DFT results

1. Ba2PI (R-3m): r2SCAN+SOC hole mass (harmonic mean over directions) 1.644 m_e
2. Ba2GaTe4 (P21/m), neutral tellurium monovacancy (VTe) (site 3 of 3), 28-atom cell, from the pure elements: optB88-vdW (remark: doubtful: it includes the strain energy of another functional's geometry) formation energy 1.01 eV
3. TaNbW14 (Cmmm), neutral tantalum-on-tungsten antisite (TaW) (site 4 of 6), 32-atom cell: r²SCAN mean outward shift of the defect site's first shell of neighbours 0.016 Å, largest shift of a host atom 0.016 Å
4. Rb2YScS4 (P-3m1): BEEF-vdW (remark: doubtful: it includes the strain energy of another functional's geometry) formation energy -1.88 eV/atom
5. Zr4NiCu (P4/mcc), neutral zirconium monovacancy (VZr), 24-atom cell, from the pure elements: BEEF-vdW (remark: doubtful: it includes the strain energy of another functional's geometry) formation energy 2.29 eV
6. LaNi2Ga (P63/mmc), (10-10) surface, 14.4 Å film: HSEsol calculated band gap 0.00 eV
7. CoSn8 (P-62m), (10-10) surface, 13.9 Å film: r2SCAN+rVV10 work function 4.40 eV
8. Cs5CuSb2(10-10) slab (R-3m), 9.2 Å film: PBEsol surface energy 0.26 J/m2
9. B11 TiAg (P4/nmm), yttrium-on-titanium substitution (YTi), 1 in 16: MS1 (remark: doubtful: it includes the strain energy of another functional's geometry) substitution energy 0.97 eV
10. Co4Pt3Mn2 (C2/m): PBEsol mean distance from Pt to its 12 nearest neighbours 2.638 Å
11. Mo4S5Te3 (Pm): LDA calculated widest gap near the Fermi level 0.561 eV, calculated gap between filled and empty levels 0.561 eV
12. Cs2PbSbH(010) slab (P21/m), 11.6 Å film: r²SCAN surface energy 0.32 J/m2